## M-phase (P21/c) HfO₂ (1̄11) film with 6 layers of metal ions and vacuum on both sides, with 2 H2O taken up on each face, doped with 2 Gd for Hf and 1 O vacancy per 44 Å² cell, dopants in the outermost cation layer
r2SCAN+rVV10 results
remark: not checked against measurements; sensitive to the arrangement of H
change in vacuum-level offset upon doping (face nearer the dopants minus far face): -1.48 eV

## free-standing (001) slab of polar orthorhombic (Pca21) ZrO₂ with 6 cation layers, polar axis c, 1×2 cell, with 2 × (OH⁻ added on the positive face and H⁺ added on the negative face), doped with 1 Y for Zr and 1 interstitial H per 53 Å² cell, dopants in the outermost cation layer at the polarization's negative face
r2SCAN+rVV10 results
remark: not checked against measurements; sensitive to the arrangement of H
vacuum-level offset of the doped film minus that of the undoped film (positively polarized surface relative to negatively polarized surface): 0.01 eV

## a free-standing (-111) film of 6 cation layers cut from monoclinic (P21/c) Hf0.5Zr0.5O2, Hf and Zr in alternate planes, with 2 H2O taken up on each face, doped with 1 Ti for Hf per 44 Å² cell, dopants in the outermost cation layer at the face with the higher vacuum level before doping
PBEsol on r2SCAN+rVV10 geometries results
remark: not checked against measurements; sensitive to the arrangement of H
Δ(ΔE_vac) on doping (higher minus lower vacuum-level face of the undoped film): 0.11 eV